Pt3Ni in contact with amorphous ZrO2 was studied in DFT-r2SCAN (remark: a learned potential made the glass), where its work function of the metal surface exposed by separating the interface equals 5.237 eV and its unrelaxed work of separation equals 1.744 J/m2.
the ZrB12–ZnTe(001) interface was studied in DFT-r2SCAN, where its interface energy E_int equals 1.53 J/m2.
Within r²SCAN+rVV10 with HSE06 band edges, Pm-3m ScPt3(100) on P-4m2 InGaSb2(001) [zincblende (100)] (remark: this method failed a lab check: a barrier's change between two metals on one substrate) is found to have an n-type Schottky barrier of 0.00 eV and a p-type Schottky barrier of 0.12 eV.
Within HSE06 with spin–orbit coupling, the In0.6875Al0.3125As0.375P0.625/Ga0.0625In0.9375P heterojunction on a (001) In0.75Al0.25P substrate is found to have an E_c(Ga0.0625In0.9375P) - E_c(In0.6875Al0.3125As0.375P0.625) of -0.255 eV, an E_v(In0.6875Al0.3125As0.375P0.625) - E_v(Ga0.0625In0.9375P) of 0.018 eV, a calculated energy gap of In0.6875Al0.3125As0.375P0.625 of 1.669 eV and a calculated energy gap of Ga0.0625In0.9375P of 1.432 eV.
Fm-3m LaSb(100) with a Cmcm CrB(010) overlayer was studied in r²SCAN+rVV10, where its W_sep equals 2.41 J/m2, its minimum distance across the interface d_min equals 2.41 Å and its junction contact potential equals 0.30 eV.
the β-Al1.25In0.5Ga0.25O3/β-Ga1.75In0.25O3 heterojunction on a (001) β-Ga2O3 substrate was studied in a dielectric-dependent hybrid with spin–orbit coupling (remark: this method failed a lab check: barrier for holes), where its E_v(β-Al1.25In0.5Ga0.25O3) - E_v(β-Ga1.75In0.25O3) equals -0.173 eV.
the Ge/Cd0.375Mg0.625S0.875Se0.125 heterojunction on a (110) Ge substrate was studied in HSE06 with spin–orbit coupling (remark: this method failed a lab check: barrier for electrons), where its E_c(Cd0.375Mg0.625S0.875Se0.125) - E_c(Ge) equals 0.065 eV.
the TaSn2–Si(111) interface was studied in r²SCAN with HSE06 band edges (remark: this method failed its lab check), where its n-type Schottky barrier equals 0.59 eV and its p-type Schottky barrier equals 0.53 eV.
Within HSE06 with spin–orbit coupling, the AlP0.25As0.75/Al0.25Ga0.75As0.5P0.5 heterojunction on a (001) AlAs0.375P0.625 substrate is found to have an E_c(Al0.25Ga0.75As0.5P0.5) - E_c(AlP0.25As0.75) of 0.420 eV, an E_v(AlP0.25As0.75) - E_v(Al0.25Ga0.75As0.5P0.5) of -0.268 eV, a calculated energy gap of AlP0.25As0.75 of 1.876 eV and a calculated energy gap of Al0.25Ga0.75As0.5P0.5 of 2.028 eV.
Within DFT-r2SCAN, crystalline Nb3ScN4 in contact with amorphous Al2O3, with 2 O/nm² at the interface (remark: a learned potential made the glass; this method failed its lab check) is found to have an effective work function (EWF) of 4.629 eV.
TaRh3 on 3C-SiC(001) was studied in r²SCAN with HSE06 band edges (remark: this method failed its lab check), where its n-type Schottky barrier equals 0.70 eV and its p-type Schottky barrier equals 1.53 eV.
Within r²SCAN+rVV10, the Tl(0001)/B-terminated CuAl2-structured W2B(001) interface is found to have a W_sep of 1.44 J/m2, a metal–substrate work of adhesion W_a (not exceeding 2σ_metal) of 0.94 J/m2, a Young–Dupré contact angle of 0 deg and an interlayer distance at the interface of 2.16 Å.
In0.875Ga0.125P/In0.625Ga0.375As on InP(001) was studied in HSE06 with spin–orbit coupling, where its E_c(In0.625Ga0.375As) - E_c(In0.875Ga0.125P) equals -0.384 eV, its E_v(In0.875Ga0.125P) - E_v(In0.625Ga0.375As) equals -0.425 eV, its calculated energy gap of In0.875Ga0.125P equals 1.345 eV and its calculated energy gap of In0.625Ga0.375As equals 0.536 eV.
the Pd3B–AlGaN2(0001) interface was studied in DFT-r2SCAN, where its interface energy E_int equals 1.48 J/m2.
an amorphous Ga2Hf2O7/InGaAs2 stack was studied in DFT-r2SCAN (remark: a learned potential made the glass; this method failed its lab check), where its gate insulator density ρ_ins equals 7.171 g/cm^3 and its ε_∞ of the gate dielectric equals 3.766.
Pnma Sb2S3(101) with a P63/mmc Ti2AlN(0001) overlayer was studied in r²SCAN+rVV10 (remark: this method failed a lab check: work of separation), where its W_sep equals 3.51 J/m2.
crystalline Ti3AlN4 in contact with amorphous HfO2 was studied in r²SCAN with HSE06 band edges (remark: a learned potential made the glass; doubtful), where its p-type Schottky barrier equals 4.429 eV.
Cr3Zr in contact with amorphous Al2O3 was studied in DFT-r2SCAN (remark: a learned potential made the glass; this method failed a lab check: effective work function on HfO₂), where its effective work function (EWF) equals 3.721 eV.
Within r²SCAN with HSE06 band edges, the ReSi–Si(110) interface, with interfacial Sr (remark: this method failed its lab check) is found to have an n-type Schottky barrier of 0.40 eV and a p-type Schottky barrier of 0.72 eV.
Within HSE06 with spin–orbit coupling, the Ga0.4375Al0.5625As/Ga0.6875Al0.3125As heterojunction on a (001) GaAs substrate is found to have an E_c(Ga0.6875Al0.3125As) - E_c(Ga0.4375Al0.5625As) of -0.092 eV, an E_v(Ga0.4375Al0.5625As) - E_v(Ga0.6875Al0.3125As) of -0.146 eV, a calculated energy gap of Ga0.4375Al0.5625As of 1.956 eV and a calculated energy gap of Ga0.6875Al0.3125As of 1.718 eV.
Within r²SCAN with HSE06 band edges, YIn3 on AlGaAs2(110) (remark: this method failed its lab check) is found to have an n-type Schottky barrier of 0.88 eV and a p-type Schottky barrier of 0.86 eV.
Within r²SCAN+rVV10, the CuZn(110)/C-terminated tungsten carbide-structured MoC(0001) interface is found to have a W_sep of 4.05 J/m2, a metal–substrate work of adhesion W_a (not exceeding 2σ_metal) of 3.23 J/m2, a Young–Dupré contact angle of 0 deg and an interlayer distance at the interface of 1.49 Å.
RuAl(110) on MoO2(010) (tugarinovite structure) was studied in r²SCAN+rVV10 (remark: this method failed its lab check), where its W_sep equals 1.92 J/m2, its metal–substrate work of adhesion W_a (not exceeding 2σ_metal) equals 1.92 J/m2 and its Young–Dupré contact angle equals 107 deg.
P4/mmm FePt(001) on Pnma SrNbO3(010) was studied in r²SCAN+rVV10, where its W_sep equals 3.46 J/m2, its minimum distance across the interface d_min equals 2.00 Å and its junction contact potential equals 2.16 eV.
Within HSE06 with spin–orbit coupling, the In0.25Ga0.75As0.625P0.375/Ga0.8125Al0.1875As heterojunction on a (110) GaAs substrate is found to have an E_c(Ga0.8125Al0.1875As) - E_c(In0.25Ga0.75As0.625P0.375) of 0.135 eV, an E_v(In0.25Ga0.75As0.625P0.375) - E_v(Ga0.8125Al0.1875As) of 0.000 eV, a calculated energy gap of In0.25Ga0.75As0.625P0.375 of 1.399 eV and a calculated energy gap of Ga0.8125Al0.1875As of 1.534 eV.
the Hf5Si3–Si(110) interface, with interfacial Ge was studied in r²SCAN with HSE06 band edges (remark: this method failed its lab check), where its n-type Schottky barrier equals 0.43 eV and its p-type Schottky barrier equals 0.69 eV.
the YNi–InAlP2(001) interface was studied in r²SCAN with HSE06 band edges (remark: this method failed its lab check), where its n-type Schottky barrier equals 0.94 eV and its p-type Schottky barrier equals 1.30 eV.
Within r²SCAN+rVV10, Pm-3m BaSnO3(110) with a Pnma LaScO3(001) overlayer is found to have a W_sep of 3.23 J/m2, a closest atomic contact across the interface of 2.03 Å and a potential energy step across the interfacial dipole layer of -0.18 eV.
the Zn–ZnTe(001) interface was studied in DFT-r2SCAN, where its interface energy E_int equals 0.69 J/m2.
Within DFT-r2SCAN, largely disordered Ni3Nb in contact with amorphous HfO2, with 7 O/nm² at the interface (remark: a learned potential made the glass; this method failed its lab check) is found to have an effective work function (EWF) of 4.538 eV.
F-43m ZnSe(100) on top of I-42d ZnGeAs2(100), fit 2 was studied in r²SCAN+rVV10 with dielectric-dependent hybrid r²SCAN band edges (remark: not checked against measurements), where its E_v(ZnSe) - E_v(ZnGeAs2) equals -0.88 eV and its E_c(ZnSe) - E_c(ZnGeAs2) equals 0.89 eV.
F-43m BAs(110) with a F-43m AlAs(110) overlayer was studied in r²SCAN+rVV10, where its W_sep equals 1.16 J/m2, its minimum distance across the interface d_min equals 2.07 Å and its dipole potential step across the interface equals -0.73 eV.